First-principles data

AuAlAsBr [Cc, #9], (010) surface, 9.1 Å slab / GGA-PBE (remark: doubtful: it includes the strain energy of another functional's geometry) / surface formation energy: 0.25 J m⁻²
titanium dioxide [Pnma, #62], (001) surface, 13.6 Å slab / DFT-LDA (remark: doubtful: it includes the strain energy of another functional's geometry) / surface formation energy: 1.06 J m⁻² [expt.: TiO2 (rutile, P42/mnm): mean surface energy = 2.2 J/m² (calorimetry)]
C11b tungsten disilicide, (100) surface, 4.8 Å slab / PET-OMAD-S (machine-learned potential) / surface formation energy: 2.79 J m⁻²
zinc-blende cadmium sulfide [F$\bar{4}$3m, #216], (110) surface, 4.2 Å slab / PET-OMat-S (machine-learned potential) / surface formation energy: 0.29 J m⁻²